Computed values

[DD-PBE0] nitrogen incorporated in place of oxygen in a low-density amorphous InGaZnO4 network (mass density 5.24 g/cm³), O site, first coordination shell in the undefected structure: 2 Ga (1.81, 1.85 Å) + 1 Zn (2.01 Å) (remark: a learned potential made the glass; not checked against measurements, and a related check on crystals missed; one site in one model; may include the glass's own relaxation; includes a lasting rearrangement of the glass): transition level ε(−1/+1) measured down from the CBM = 1.46 eV, transition level ε(−1/+1) measured from the VBM = 2.28 eV
[HSE06 on r²SCAN+rVV10 geometries] wurtzite AlN co-doped with Ca (25% of cation sites) and Zr (25% of cation sites), σ = 0, single SQS configuration, Al24Ca12Zr12N48 (remark: this method missed its lab check): calculated bandgap (counting any defect levels) = 2.49 eV
[RPBE//rev-vdW-DF2] the reaction SiHCl3* → SiCl3* + H* on Si/Ti-terminated C54-TiSi2(131) (axes a < b < c) (remark: further bonds break past the saddle): activation energy (Ea) relative to the adsorbed reactant state = 0.18 eV, apparent activation barrier, referenced to the gas-phase reactant = 0.17 eV
[HSE06 on r²SCAN geometries] In-Ga-Zn oxide (amorphous, 1:3:2 metal atomic ratio), O atom (bonded to 2 Ga and 1 Zn at 1.81 to 2.07 Å) (the higher in coupling of 2 such), non-defective cell, melt-quench realization 7 (remark: such values missed their lab check; a learned potential made the glass): oxygen-17 quadrupolar coupling C_Q = 5.52 MHz
[r²SCAN] monoclinic HfO2 (space group P21/c), interstitial F next to interstitial H, in its lowest form at each charge (remark: the supercell may bias an open shell's anisotropy; not checked against measurements): lowest principal value of the elastic dipole tensor for q = +1, EF = E_VBM (positive = expansive) = -1.3 eV, elastic dipole P_mid (intermediate eigenvalue, positive for outward expansion of the crystal), charge +1, EF = VBM = 3.1 eV, highest principal component of the elastic dipole tensor, P_max (charge state +1, Fermi level at the valence band maximum, positive for expansion of the host) = 9.3 eV
[RPBE-D3//r²SCAN+rVV10] Ru(EtCp)2 adsorbed on bare bixbyite In2O3(111), molecularly adsorbed at 0.56 per nm² (remark: not checked against measurements): adsorption energy (negative if bound) = -1.07 eV
[ωB97M-V/SMD//B3LYP-D4] aqueous NH2OH + Si(NH2)3(N(SiH3)2) reaction that gives Si(NH2)3(ONH2) + SiH3(NHSiH3), in pure water, 1 M undissociated molecules, continuum solvation only (remark: checked against only a few measurements): reaction free energy at 25 °C = -27.6 kJ/mol, electronic energy of reaction = -12.0 kJ/mol
[B2GP-PLYP-D3(BJ)//ωB97X-D3(BJ)] gas-phase ion-pair formation e⁻ + RhCp(CO)(SMe2) → RhCp(SMe2)⁻ + CO⁺ + e⁻ (remark: not checked against measurements): reaction threshold energy from thermochemistry at 0 K = 15.85 eV